Calculated properties

Within r2SCAN+rVV10, a top Hf atom (originally bonded to 6 F; already out on the surface, 6.3 Å from its lattice site) carrying 2 OiPr (the surface has 2 F fewer) on F-terminated m-HfO2(-111) (18.3 F nm⁻²) (restructured surface, 1.31 nm² supercell) (remark: includes a rearrangement of the surface; the surface has many rebuilt forms, and lower ones may exist; the surface is metastable, as it has a lower form) is found to have an atomic charge of Hf from Bader analysis of 2.76 e, a summed ligand Bader charge of -1.13 e, a Δz(Hf), outward positive of -1.26 angstrom, a shortest bond length between the Hf atom and the surface of 2.11 angstrom and a number of remaining Hf–surface bonds of 3.